First-principles data

[HSE12s] AlB2-type CrB2 [P6/mmm], Ga_Cr center, 1 out of 8: density of states N(E) averaged over approximately EF ± 0.4 eV = 0.163 states/eV per atom, electron spin polarization in an energy window around EF = 17.88 %, total spin moment per cell = 16.76 μB, largest local spin magnetic moment μ_spin = 2.616 μB
[DFT-LDA] YSb4Te7 [P-3m1], Nb_Sb center (6-fold site), 1 out of 12 (remark: doubtful: it includes the strain energy of another functional's geometry): energy of substitution = 0.44 eV